DFT results

At the PBEsol level, Na2LaBiTe4 (space group P2/m) (remark: doubtful: two programs disagree under PBEsol) shows a hole mass (harmonic mean over directions) of 0.379 m_e.
According to vdW-DF-C09, Li2ZnSnS4 (space group I-42m, tetragonal) has a hole mass (harmonic mean over directions) of 0.572 m_e, a shear modulus (Hill average) of 19.02 GPa, a Young's modulus (Hill average) of 50.29 GPa, an elastic constant C11 of 65.92 GPa and an elastic constant C12 of 48.57 GPa.
According to r²SCAN+D3(BJ)-ATM, KAuF6 (space group R-3) has a hole mass (harmonic mean over directions) of 3.897 m_e.
At the r²SCAN+rVV10 level, GeBi2Se4 (space group R-3m, rhombohedral) shows a hole mass (harmonic mean over directions) of 0.268 m_e.